Simulation summary

Calculations on a Zr_Cu substitutional defect at the Σ5 (310)[001] symmetric tilt GB in CuAl$_2$ (θ) (one solute atom per 0.91 nm²) with GGA-PBEsol (remark: not checked against measurements; a lower, rearranged form isn't counted; may depend strongly on the coverage) yield a min E$_{seg}$ vs. substitutional solute in bulk CuAl$_2$ (E$_{seg}$ < 0: segregation favored) of -1.13 eV.